{"compound": "LiTiNiAl", "space_group": "F-43m", "method": "r2SCAN", "mean Bader charge (Li) [e]": 0.81, "mean Bader charge (Ti) [e]": 1.21, "mean Bader charge (Ni) [e]": -2.84, "mean Bader charge (Al) [e]": 0.82}
{"compound": "Sc3Ga3Al", "space_group": "C2/m", "method": "r2SCAN", "mean Bader charge (Sc) [e]": 1.47, "mean Bader charge (Ga) [e]": -1.73, "mean Bader charge (Al) [e]": 0.77}
{"compound": "Ag2Mo2O5(SeO3)2", "space_group": "C2/c", "method": "r2SCAN", "mean Bader charge (Ag) [e]": 0.82, "mean Bader charge (Mo) [e]": 2.79, "mean Bader charge (Se) [e]": 2.11, "mean Bader charge (O) [e]": -1.04}
{"compound": "C2H6AlF4N5", "space_group": "Fdd2", "method": "r²SCAN+rVV10", "mean Bader charge (Al) [e]": 2.64, "mean Bader charge (C) [e]": 1.73, "mean Bader charge (N) [e]": -1.14, "mean Bader charge (H) [e]": 0.52, "mean Bader charge (F) [e]": -0.88}
{"compound": "La3Zn2Al7", "space_group": "R-3m", "method": "r2SCAN", "mean Bader charge (La) [e]": 1.16, "mean Bader charge (Zn) [e]": -1.08, "mean Bader charge (Al) [e]": -0.19}
{"compound": "Ta2Ni3Ga", "space_group": "P63/mmc", "method": "r2SCAN", "mean Bader charge (Ta) [e]": 0.93, "mean Bader charge (Ni) [e]": -0.57, "mean Bader charge (Ga) [e]": -0.14}
{"compound": "CuHg2AlSe4", "space_group": "I-4", "method": "r²SCAN+rVV10", "mean Bader charge (Cu) [e]": 0.43, "mean Bader charge (Hg) [e]": 0.43, "mean Bader charge (Al) [e]": 2.20, "mean Bader charge (Se) [e]": -0.87}
{"compound": "PuOsB2", "space_group": "Pnma", "method": "r2SCAN", "mean Bader charge (Pu) [e]": 1.39, "mean Bader charge (Os) [e]": -0.42, "mean Bader charge (B) [e]": -0.49}
{"compound": "C13H9BF2N2S", "space_group": "Cc", "method": "r²SCAN+rVV10", "mean Bader charge (C) [e]": 0.09, "mean Bader charge (H) [e]": 0.11, "mean Bader charge (B) [e]": 2.43, "mean Bader charge (N) [e]": -1.54, "mean Bader charge (S) [e]": 0.30, "mean Bader charge (F) [e]": -0.86}
{"compound": "CoRh3", "space_group": "P63/mmc", "method": "r2SCAN", "mean Bader charge (Co) [e]": 0.48, "mean Bader charge (Rh) [e]": -0.16}
{"compound": "Cs6H5Br", "space_group": "C2/m", "method": "r²SCAN+rVV10", "mean Bader charge (Cs) [e]": 0.78, "mean Bader charge (H) [e]": -0.77, "mean Bader charge (Br) [e]": -0.82}
{"compound": "C18H28N2O2", "space_group": "P-1", "method": "r²SCAN+rVV10", "mean Bader charge (C) [e]": 0.17, "mean Bader charge (H) [e]": 0.05, "mean Bader charge (O) [e]": -1.21, "mean Bader charge (N) [e]": -1.10}
{"compound": "Ta2P5", "space_group": "Pnma", "method": "r2SCAN", "mean Bader charge (Ta) [e]": 1.55, "mean Bader charge (P) [e]": -0.62}
{"compound": "Rb3Pu2HfS6", "space_group": "C2/m", "method": "r²SCAN+rVV10", "mean Bader charge (Rb) [e]": 0.79, "mean Bader charge (Pu) [e]": 1.70, "mean Bader charge (Hf) [e]": 2.21, "mean Bader charge (S) [e]": -1.33}
{"compound": "NbOF3", "space_group": "P-421m", "method": "r²SCAN+rVV10", "mean Bader charge (Nb) [e]": 3.02, "mean Bader charge (O) [e]": -1.08, "mean Bader charge (F) [e]": -0.65}
{"compound": "Ta2PdS5", "space_group": "Cmcm", "method": "r²SCAN+rVV10", "mean Bader charge (Pd) [e]": -0.05, "mean Bader charge (Ta) [e]": 2.09, "mean Bader charge (S) [e]": -0.83}
{"compound": "ScNbMo14", "space_group": "Cmmm", "method": "r2SCAN", "mean Bader charge (Sc) [e]": 1.34, "mean Bader charge (Nb) [e]": 0.56, "mean Bader charge (Mo) [e]": -0.14}
{"compound": "Tl2Rh2SnS6", "space_group": "P-31m", "method": "r2SCAN", "mean Bader charge (Tl) [e]": 0.64, "mean Bader charge (Rh) [e]": 0.62, "mean Bader charge (Sn) [e]": 1.64, "mean Bader charge (S) [e]": -0.69}
{"compound": "SrCa8Rh2", "space_group": "C2/m", "method": "r2SCAN", "mean Bader charge (Sr) [e]": 0.14, "mean Bader charge (Ca) [e]": 0.81, "mean Bader charge (Rh) [e]": -3.33}
{"compound": "Mg9In4", "space_group": "I4/m", "method": "r2SCAN", "mean Bader charge (Mg) [e]": 1.10, "mean Bader charge (In) [e]": -2.48}
{"compound": "BaRhPt", "space_group": "Imma", "method": "r2SCAN", "mean Bader charge (Ba) [e]": 1.18, "mean Bader charge (Rh) [e]": -0.43, "mean Bader charge (Pt) [e]": -0.75}
{"compound": "LaBeH5", "space_group": "Imm2", "method": "r2SCAN", "mean Bader charge (La) [e]": 1.88, "mean Bader charge (Be) [e]": 1.64, "mean Bader charge (H) [e]": -0.70}
{"compound": "LuSbI6", "space_group": "C2", "method": "r²SCAN+rVV10", "mean Bader charge (Lu) [e]": 1.91, "mean Bader charge (Sb) [e]": 1.06, "mean Bader charge (I) [e]": -0.50}
{"compound": "C16H16BFeP", "space_group": "P-1", "method": "r²SCAN+rVV10", "mean Bader charge (Fe) [e]": 0.83, "mean Bader charge (B) [e]": 1.72, "mean Bader charge (C) [e]": -0.22, "mean Bader charge (P) [e]": 1.71, "mean Bader charge (H) [e]": -0.05}
{"compound": "La3PS2", "space_group": "Immm", "method": "r²SCAN+rVV10", "mean Bader charge (La) [e]": 1.63, "mean Bader charge (P) [e]": -1.87, "mean Bader charge (S) [e]": -1.51}
{"compound": "CoCrO3", "space_group": "R-3", "method": "r²SCAN+U", "mean Bader charge (Co) [e]": 1.53, "mean Bader charge (Cr) [e]": 1.87, "mean Bader charge (O) [e]": -1.13}
{"compound": "CuGaAl", "space_group": "F-43m", "method": "r2SCAN", "mean Bader charge (Cu) [e]": -1.61, "mean Bader charge (Ga) [e]": -0.04, "mean Bader charge (Al) [e]": 1.65}
{"compound": "RbKMgH4", "space_group": "Cmcm", "method": "r2SCAN", "mean Bader charge (Rb) [e]": 0.77, "mean Bader charge (K) [e]": 0.79, "mean Bader charge (Mg) [e]": 1.65, "mean Bader charge (H) [e]": -0.80}
{"compound": "Sr2Pd5Sn4", "space_group": "Fmmm", "method": "r2SCAN", "mean Bader charge (Sr) [e]": 1.45, "mean Bader charge (Pd) [e]": -0.74, "mean Bader charge (Sn) [e]": 0.19}
{"compound": "Mg5ZnIn4", "space_group": "P4/mmm", "method": "r2SCAN", "mean Bader charge (Mg) [e]": 1.44, "mean Bader charge (Zn) [e]": -1.80, "mean Bader charge (In) [e]": -1.35}
{"compound": "YPt5Ge2", "space_group": "Immm", "method": "r2SCAN", "mean Bader charge (Y) [e]": 1.89, "mean Bader charge (Pt) [e]": -0.60, "mean Bader charge (Ge) [e]": 0.56}
{"compound": "ScMgGa3", "space_group": "Cmcm", "method": "r2SCAN", "mean Bader charge (Sc) [e]": 1.42, "mean Bader charge (Mg) [e]": 1.54, "mean Bader charge (Ga) [e]": -0.99}